First-principles data

| compound | symmetry | case | theory | remark | result |
|---|---|---|---|---|---|
| reaction Ru(C2H5)Cp(CO)2* → Ru(C2H4)Cp(CO)2* + H* on Ru(10-15) | - | - | r2SCAN+rVV10//rev-vdW-DF2 | the same calculation in rev-vdW-DF2 missed its lab check | activation barrier relative to the adsorbed reactant 1.19 eV; transition-state energy referenced to the vapour-phase reactant -2.82 eV |
| monoclinic ZnGaInO4 | P2/m | Mg–Si defect pair (Mg_{Zn}–Si_{Ga}), Ga and Zn ordered in rows, charge +1 | r²SCAN | such values missed their lab check | O 1s XPS binding energy shift from the pristine host (initial-state approximation, one atom 3.0 Å away from the defect center) -0.13 eV; O 1s XPS binding energy shift from the pristine host (initial-state approximation, one atom 3.1 Å away from the defect center) 0.70 eV; O 1s XPS binding energy shift from the pristine host (initial-state approximation, one atom 3.5 Å away from the defect center) -0.02 eV; mean initial-state O 1s binding energy shift of 2 atoms at 3.6 Å from the defect centre, relative to the pristine crystal 0.52 eV |
| dissociation step *CCHCHCHC → *CHCHCHC + *C on the (111) facet of Al3Sc terminated by both Al and Sc | - | - | harmonic transition-state theory on rev-vdW-DF2 | this method missed its lab check on barriers; an adsorbed atom has sunk below the surface | log₁₀(k_−1/s⁻¹), reverse step, per site with θ = 1 for each reacting adsorbate, T = 300 °C -1.5 |
| gaseous In(CF3)2 | - | name: bis(trifluoromethyl)indium | binary-encounter-Bethe (BEB) theory on Hartree-Fock orbitals with an ωB97M-V threshold | not checked against measurements | electron-impact total ionization cross section (TICS) at 70 eV 10.9 Å²; electron-impact total ionization cross section (TICS) at 100 eV 11.8 Å²; electron-impact total ionization cross section (TICS) at 200 eV 11.1 Å²; electron-impact total ionization cross section (TICS) at 500 eV 7.46 Å²; electron-impact total ionization cross section (TICS) at 1000 eV 4.80 Å² |
| vacancy-compensated Al-doped ZrO2 (monoclinic, P21/c) with 18.8% Al on cation sites and 4.69% vacancies on O sites | - | stress-free, one quasi-random Zr26Al6O61 cell | r²SCAN | - | average low-frequency dielectric constant at constant strain 19.9; lowest principal low-frequency permittivity at constant strain, electronic plus ionic 17.8; middle eigenvalue of the static dielectric tensor at fixed strain 20.2; maximum principal static dielectric constant, strain-clamped 21.7 |
| SiCO glass without hydrogen (carbon content 9 at.%, represented by Si42C10O64) | - | reaction Si-O + HF → Si-F + H-O of one molecule with one Si-O bond, at one 1.67 Å bond picked for a low transition state, with the attacked Si bonded to 4 O, and the leaving O to 2 Si at an angle of 133° to the bond | PBE0-D3(BJ) on r2SCAN+rVV10 geometries | barely checked against measurements; the glass is a bond-switching model; probably about 0.2 eV too low, to judge by coupled cluster on molecules | transition-state energy relative to the gas-phase molecule and pristine glass 0.17 eV; reaction barrier measured from the molecule's most stable state beside the bond 0.67 eV |
| Si(100)-p(2×2) (clean, buckled dimers) | - | F atom (bonded to Si of the surface; one of 3 alike) of reacted SF6 (split into F3S (on Si) and 3 × F (on Si)), coverage 0.85 per nm² | r2SCAN ΔSCF on r2SCAN+rVV10 geometries | not checked against measurements; other products may be lower | chemical shift ΔEb of the fluorine 1s binding energy relative to fluorine bonded to sulfur in SF6 vapour -4.38 eV; initial-state contribution to the fluorine 1s chemical shift from fluorine bonded to sulfur in SF6 vapour -1.88 eV; final-state contribution to the F 1s core-level shift relative to F bonded to S in gas-phase SF6 -2.50 eV |
| aqueous-phase rupture of the Zr–O linkage in Zr(OH)3-OZr(OH)3, a cluster mimicking ZrO2, by a pair of HF molecules | - | 3 further explicit waters, etchant at 1 mol/L, its parts already together, a path on which the metal first binds the new group | LC-ωPBE-D3(BJ)/SMD//B3LYP-D4 | this method missed its lab check; the metal has fewer neighbors than in many solids, so may react far more easily than its film; the metal may hold too few waters; ωB97M-V's barriers on metals are below measured ones; forms with a further bridge, which can be much lower, were left out | overall free-energy barrier ΔG‡ (25 °C, largest climb from the reactants or any earlier minimum) 51.8 kJ mol⁻¹; base-10 logarithm of the per-bond Eyring rate in s⁻¹ at 25 °C and a pre-associated etchant concentration of 1 mol L⁻¹ 3.7 |